Computed values

Se interstitial embedded within the layer of free-standing single-layer Janus 2H-MoSSe by HSE06 -> stable defect charge q (E_F = midgap) 0.00 e, upper limit of the stable charge-state range 1 e, most negative thermodynamically stable charge -1 e
initially bare RuAl(110), after adsorbing 8.0 O per nm², reaction 1/2 O2(g) → O(surface), 1.00 nm² cell by rev-vdW-DF2//r2SCAN+rVV10 (remark: r2SCAN+rVV10 missed its lab check; a rebuilt layer, which a real surface needn't reach; r2SCAN+rVV10's magnetism here may be an artefact) -> average reaction energy from zero to this coverage -3.67 eV, mean energy change of the reaction on going from 4.0 nm⁻² to this coverage -4.18 eV